Computed values

When Lu4O4HF3 (Pm) is calculated with SevenNet-l3i5 (machine-learned potential), the bulk modulus B0 is 138 GPa.

When Zr3TaV4Ge4 (I4mm) is calculated with PET-MAD-S 1.6 (machine-learned potential), the bulk modulus B0 is 148 GPa.

We ran PET-OMat-S (machine-learned potential) on Ga2AsBi (I-42d) and found that its bulk modulus B0 is 44 GPa.

We ran PET-OMat-S (machine-learned potential) on ZrTiZn10 (C2/m) and found that its bulk modulus B0 is 88 GPa.

When V4GaSiN2 (P-6m2) is calculated with DFT-PBEsol, the bulk modulus B0 is 203 GPa.

When Ta2WVS8 (tantalum tungsten vanadium sulfide) (Pmm2) is calculated with rVV10, the bulk modulus B0 is 54 GPa.

When Hf4PtPd intermetallic (P4/mmm) is calculated with PET-OMAD-S (machine-learned potential), the bulk modulus B0 is 139 GPa.

When Cs2Rb2AuIBr2 (Cmmm) is calculated with PET-MAD-S 1.6+D3(BJ) (machine-learned potential), the bulk modulus B0 is 11 GPa.

When Ga3SbN3As (P3m1) is calculated with MACE-MPA-0 (machine-learned potential), the bulk modulus B0 is 69 GPa.

We ran DFT-PBEsol on In3AlSb3As (Cm) and found that its bulk modulus B0 is 48 GPa.

When Sc2TiO (P63/mmc) is calculated with DFT-PBEsol, the bulk modulus B0 is 113 GPa.

We ran DFT-PBEsol on Sn3Ge8Si (P3m1) and found that its bulk modulus B0 is 60 GPa.

When InGa3N3As (Cm) is calculated with SevenNet-l3i5 (machine-learned potential), the bulk modulus B0 is 96 GPa.

We ran PET-MAD-S 1.6 (machine-learned potential) on AuCuIn4 intermetallic (P4/mmm) and found that its bulk modulus B0 is 63 GPa.

When Ca2Ag5AuGa4 (Immm) is calculated with DFT-PBEsol, the bulk modulus B0 is 83 GPa.

When ordered Hf0.5Zr1.5PtN (P3m1) is calculated with DFT-PBEsol, the bulk modulus B0 is 199 GPa.